Computed values

Crystal, Symmetry, Case, Method, Remark, Result
EuRhAl4Si2, "P4/mmm, tetragonal", -, WC, -, density of electronic states g(E) within roughly 0.4 eV on either side of the Fermi level 0.508 states/eV per atom; spin polarisation near the Fermi level 50.26 %; maximum local spin moment 6.660 μB
CaLa2Zn, "P4/mmm, tetragonal", "neutral Zn-site vacancy (V_Zn), simulation box of 32 atoms", r2SCAN meta-GGA, -, density of electronic states g(E) within roughly 0.4 eV on either side of the Fermi level 1.165 states/eV per atom
Nb2Cu3Al, "P6_3/mmc, hexagonal", -, r2SCAN meta-GGA, -, density of electronic states g(E) within roughly 0.4 eV on either side of the Fermi level 0.779 states/eV per atom; spin polarisation near the Fermi level -41.65 %; maximum local spin moment 0.631 μB
Ti4V9, "R-3m, rhombohedral", "neutral vanadium-site vacancy (v_V) (14-fold site), simulation box of 52 atoms", DFT (PBEsol), -, density of electronic states g(E) within roughly 0.4 eV on either side of the Fermi level 1.492 states/eV per atom
CoPt2Ni, "Pmm2, orthorhombic", "neutral Co-site vacancy (V_Co), simulation box of 32 atoms", r2SCAN+rVV10, -, density of electronic states g(E) within roughly 0.4 eV on either side of the Fermi level 0.914 states/eV per atom; spin polarisation near the Fermi level -59.86 %; total magnetization of the cell 27.26 μB; maximum local spin moment 2.220 μB
Ag3Cu4, "R-3m, rhombohedral", -, DFT-LDA, -, density of electronic states g(E) within roughly 0.4 eV on either side of the Fermi level 0.289 states/eV per atom
CoAl5, "I4/mcm, tetragonal", "neutral Al on the Co site (Al_Co), simulation box of 24 atoms", DFT-LDA, -, density of electronic states g(E) within roughly 0.4 eV on either side of the Fermi level 0.347 states/eV per atom
Hf2Zr2N3, "P-1, triclinic", "S-on-N substitution (S_N) (next to 2 Hf and 4 Zr), site fraction 1/12", OFR2, -, density of electronic states g(E) within roughly 0.4 eV on either side of the Fermi level 0.395 states/eV per atom
Ta5Si3, Fmmm, "Mn substituting for Si (10-fold site), 1 in 12", GAM, -, density of electronic states g(E) within roughly 0.4 eV on either side of the Fermi level 0.357 states/eV per atom; spin polarisation near the Fermi level -8.80 %; total magnetization of the cell 3.777 μB; maximum local spin moment 3.368 μB
Hf8Al2C3N3, P-3m1, "As substituting for N (site 2 of 2), 1 in 9", DFT (PBEsol), -, density of electronic states g(E) within roughly 0.4 eV on either side of the Fermi level 0.272 states/eV per atom
La5Al2Sn, I4/mcm, "neutral La vacancy (14-fold site), 32-atom cell", r2SCAN meta-GGA, -, density of electronic states g(E) within roughly 0.4 eV on either side of the Fermi level 0.998 states/eV per atom
Zr3N2, "R-3c, rhombohedral", "neutral Zr-site vacancy (V_Zr), simulation box of 30 atoms", DFT (PBEsol), -, density of electronic states g(E) within roughly 0.4 eV on either side of the Fermi level 0.533 states/eV per atom
TiCo2NiSi5, "P3m1, trigonal", "neutral Ni-site vacancy (V_Ni), simulation box of 36 atoms", DFT-LDA, -, density of electronic states g(E) within roughly 0.4 eV on either side of the Fermi level 0.406 states/eV per atom
CaPt4Al6, "P-6m2, hexagonal", "Ge-on-Al substitution (Ge_Al) (5-fold site), site fraction 1/18", r2SCAN meta-GGA, -, density of electronic states g(E) within roughly 0.4 eV on either side of the Fermi level 0.336 states/eV per atom
L21 ScCu2Al, -, "neutral Al on the Cu site (Al_Cu), simulation box of 32 atoms", WC, -, density of electronic states g(E) within roughly 0.4 eV on either side of the Fermi level 0.327 states/eV per atom
RuRh2NiAl4, "P4mm, tetragonal", "neutral Rh-site vacancy (V_Rh) (8-fold site), simulation box of 32 atoms", r2SCAN meta-GGA, -, density of electronic states g(E) within roughly 0.4 eV on either side of the Fermi level 0.333 states/eV per atom
FePt9Ga2, P4/mmm, "neutral Pt vacancy (site 3 of 4), 48-atom cell", r2SCAN meta-GGA, not the ground state, density of electronic states g(E) within roughly 0.4 eV on either side of the Fermi level 0.603 states/eV per atom; spin polarisation near the Fermi level 3.29 %; total magnetization of the cell 19.98 μB; maximum local spin moment 3.635 μB
LaRh2GaGe, "I4mm, tetragonal", "neutral Ge on the Rh site (Ge_Rh), simulation box of 25 atoms", r2SCAN meta-GGA, -, density of electronic states g(E) within roughly 0.4 eV on either side of the Fermi level 0.534 states/eV per atom
MnNi14Sn, "P4/mmm, tetragonal", "neutral Ni-site vacancy (V_Ni) (site 2 of 5), simulation box of 32 atoms", r2SCAN meta-GGA, -, density of electronic states g(E) within roughly 0.4 eV on either side of the Fermi level 0.951 states/eV per atom; spin polarisation near the Fermi level -61.87 %; total magnetization of the cell 24.15 μB; maximum local spin moment 3.760 μB
CoPd3, P4/mmm, "Pt substituting for Pd (next to 12 Pd), 1 in 24", DFT (PBEsol), -, density of electronic states g(E) within roughly 0.4 eV on either side of the Fermi level 1.165 states/eV per atom; spin polarisation near the Fermi level -40.50 %; total magnetization of the cell 23.09 μB; maximum local spin moment 2.070 μB
Y5PtTe4, Fmmm, "Lu substituting for Y (next to 6 Te), 1 in 15", r2SCAN meta-GGA, -, density of electronic states g(E) within roughly 0.4 eV on either side of the Fermi level 0.561 states/eV per atom
Ag3Sn4, P-1, "Zn substituting for Ag (10-fold site), 1 in 15", DFT (PBEsol), -, density of electronic states g(E) within roughly 0.4 eV on either side of the Fermi level 0.377 states/eV per atom
L12 Ni3Ge, Pm-3m, "Sn substituting for Ge, 1 in 8", r2SCAN meta-GGA, -, density of electronic states g(E) within roughly 0.4 eV on either side of the Fermi level 0.661 states/eV per atom
Sc4PdPt17Bi2, "I4mm, tetragonal", -, BEEF-vdW, -, density of electronic states g(E) within roughly 0.4 eV on either side of the Fermi level 0.523 states/eV per atom